## Ta3B2 (#127), P_B, 1 in every 12 substituted
r2SCAN results
density of states within about 0.4 eV of the Fermi level: 0.240 states/eV per atom